{"compound": "carbon(111) surface", "space_group": "Fd-3m, #227", "system": "H-passivated thin film, t = 16.4 Å", "method": "rev-vdW-DF2", "E_surf with the bulk solid and H2 molecules as reference states [J/m^2]": -0.549}
{"compound": "wurtzite Si0.5Ge0.5(11-20) surface", "system": "H-passivated thin film, t = 5.9 Å", "method": "r2SCAN", "remark": "doubtful: it includes the strain energy of another functional's geometry", "E_surf with the bulk solid and H2 molecules as reference states [J/m^2]": 0.241}
{"compound": "R8 germanium(11-20) surface", "space_group": "R-3, #148", "system": "H-passivated thin film, t = 17.3 Å", "method": "PBE", "remark": "doubtful: it includes the strain energy of another functional's geometry", "E_surf with the bulk solid and H2 molecules as reference states [J/m^2]": 0.317}
{"compound": "BC8 silicon(110) surface", "system": "H-passivated thin film, t = 9.4 Å", "method": "MACE-MPA-0 (machine-learned potential)", "E_surf with the bulk solid and H2 molecules as reference states [J/m^2]": -0.049}